DFT results

crystal & symmetry & theory & result \\
\hline
YFe$_{8}$Al$_{4}$ & I4/mmm & DFT (r2SCAN) & nearest neighbours (Fe–Fe) 2.49 Å; nearest neighbours (Fe–Al) 2.61 Å; nearest neighbours (Y–Al) 2.97 Å \\
LiMn2GeO6 & P1 & r²SCAN+U & nearest neighbours (Ge–O) 1.83 Å; nearest neighbours (Mn–O) 1.84 Å; nearest neighbours (Li–O) 1.94 Å \\
Ba$_{2}$Sr$_{3}$InGa$_{5}$ & P$\bar{6}$m2 & DFT (r2SCAN) & nearest neighbours (Ga–Ga) 2.66 Å; nearest neighbours (Sr–Ga) 3.40 Å; nearest neighbours (Sr–In) 3.40 Å; nearest neighbours (Ba–Ga) 3.58 Å \\
Rb$_{3}$InI$_{4}$ & Cmmm & r²SCAN+rVV10 & nearest neighbours (In–I) 3.53 Å; nearest neighbours (Rb–I) 3.60 Å \\
ZrNbTe4 & C2/m & r²SCAN+rVV10 & nearest neighbours (Nb–Te) 2.83 Å; nearest neighbours (Zr–Te) 2.88 Å \\
Pr$_{2}$Zn$_{3}$Ge$_{6}$ & Cmcm & DFT (r2SCAN) & nearest neighbours (Ge–Ge) 2.47 Å; nearest neighbours (Zn–Ge) 2.53 Å; nearest neighbours (Pr–Ge) 3.13 Å \\
HoLu$_{2}$N$_{3}$ & P$\bar{3}$m1 & DFT (r2SCAN) & nearest neighbours (Lu–N) 2.38 Å; nearest neighbours (Ho–N) 2.41 Å \\
Hf$_{3}$Fe$_{2}$Si$_{3}$ & Cmcm & DFT (r2SCAN) & nearest neighbours (Fe–Si) 2.28 Å; nearest neighbours (Hf–Si) 2.70 Å \\